Simulation summary

defect stannite zinc gallium selenide (I-42m) was studied in r²SCAN, where its magnetic moment per atom equals 0.0 μ_B/atom. Within r2SCAN+U, GaV3O9 (C2/c) is found to have a surface oxygen vacancy formation energy of 2.67 eV. Within r2SCAN+D4, Sb2Se2S (0001) (R-3m) is found to have an ionization energy of 5.4 eV. Within DD-RSH-CAM with spin-orbit coupling, Bi3InS6 (R3m) is found to have a computed bandgap energy of 0.9 eV. Mg4FeO5 (C2/m) was studied in r2SCAN+U+rVV10, where its formation enthalpy equals -2.7 eV/atom. orthorhombic ytterbium manganite was studied in r2SCAN+U, where its formation enthalpy equals -2.8 eV/atom. Within r²SCAN, Ba3ScN3 (P63/m) is found to have a bulk modulus of 37 GPa. Within r2SCAN+rVV10, Mn2Ni (Pnma) is found to have a surface energy of the most stable facet and termination of 2.07 J/m2 and a WF of the most easily formed facet in its most stable termination of 4.74 eV. Within r²SCAN, LaRh3 (Pm-3m) is found to have a magnetic moment per atom of 0.0 μ_B/atom. Te on Sb's site in chalcopyrite ZnGeSb2 (I-42d) was studied in a hydrogen-like model (on r2SCAN's band mass) (remark: a hydrogen-like estimate), where its HSE06 donor charge transition level below the conduction band minimum equals 0.00 eV and its HSE06-calculated depth ΔE of the deepest defect level from the closer of E_c and E_v equals 0.00 eV. Within r²SCAN, La6Ir3Pt (R3) (remark: the magnetic order is undecided) is found to have a magnetic moment per atom of 0.0 μ_B/atom. NbFeB3 (Cmcm) was studied in r²SCAN, where its computed bandgap energy equals 0.0 eV. Within r2SCAN+rVV10, half-Heusler LaPdBi (100) (remark: may be polar) is found to have a surface energy per unit area of 1.1 J/m2. Within r2SCANh, Ga24SnGe5O48 (P2/m) is found to have a computed band gap including spin-orbit coupling of 4.04 eV, a theoretical density of 5.73 g/cc and a signed distance to the hull of all other phases (positive above) of 4 meV/atom. The (0001) surface of Mg2Ir3Si (R-3m) was studied in the study of adsorption in HSE06 (starting from r2SCAN's structures), where its HSE06-calculated hydrogen adsorption energy ΔE_H equals -0.67 eV, its HSE06 adsorption energy of CO equals -2.248 eV and its atomic hydrogen adsorption energy minus CO adsorption energy with the HSE06 hybrid functional equals 1.58 eV. A15 V3As (221) (Pm-3n) was studied in PBEsol, where its work function φ equals 4.0 eV. Within r²SCAN, rock-salt titanium mononitride (100) (remark: on (100), O next to Ti, H to N and Ti) is found to have a H2O dissociation barrier relative to the adsorbed molecule at the r2SCAN level of 0.39 eV and a r2SCAN transition-state energy for H2O dissociation of -0.17 eV. Within r2SCAN+rVV10, CaGdMg2 (100) (Fm-3m) is found to have a surface energy per unit area of 1.0 J/m2. Within r2SCAN+U, La15Ni8O32 (Cm) is found to have a theoretical density of 6.84 g/cc, a signed distance to the hull of all other phases (positive above) of 24 meV/atom and a density of states at the Fermi level of 0.08 per eV per atom. Within HSE06, Pb15FeS48 (Cm) is found to have a computed bandgap energy of 0.8 eV. Within HSE06, Ca18ScGa17Se18S27 (P3m1) is found to have a computed bandgap energy of 2.0 eV. Within r²SCAN, Ag_{i} in HfTaC2 (R-3m) is found to have a difference in total cell magnetic moment (with minus without one interstitial Ag atom) of 0.00 Bohr magnetons. Within r²SCAN, MnFeAl (10-12) (P6_3/mmc) is found to have a work function φ of 4.3 eV. Zr2GeN (P63/mmc) was studied in PBEsol, where its modulus of elasticity in shear equals 80 GPa and its modulus of elasticity equals 207 GPa. Mg16Zr32BN15 (R-3m) (without spin polarization) was studied in r²SCAN, where its theoretical density equals 5.04 g/cc, its atomization energy per atom equals 5.43 eV/atom and its density of states at the Fermi level equals 0.622 per eV per atom. NaAg5In7 (Imm2) was studied in r²SCAN, where its bulk modulus equals 59 GPa. Within DD-r2SCANH, rutile (titania) is found to have a computed bandgap energy of 3.5 eV. In the lab, it shows a band gap of 3.0 eV (rutile, direct). Within r2SCAN+rVV10, ordered ZnTe0.2Se0.8 (I-4) is found to have a modulus of elasticity in shear of 29 GPa and a modulus of elasticity of 75 GPa. PbB4O7 (lead tetraborate) (Pmn2_1) was studied in r²SCAN, where its modulus of elasticity in shear equals 128 GPa and its modulus of elasticity equals 303 GPa. cubic perovskite BaNbO3 (Pm-3m) (ion: Cu, by: interstitial, directions: 1) was studied in a search for hops corrected in HSE06 (with a learned potential, which alone relaxed some or all structures), where its HSE06 diffusion barrier for interstitial copper along the most favourable path equals 0.794 eV. cubic Pb2MgTeO6 was studied in HSE06, of the electrons alone, at long wavelengths, where its birefringence magnitude equals 0.000 and its index of refraction equals 2.205. Ag2CrF8 (P-1) was studied in r²SCAN, where its magnetic moment per atom equals 0.0 μ_B/atom.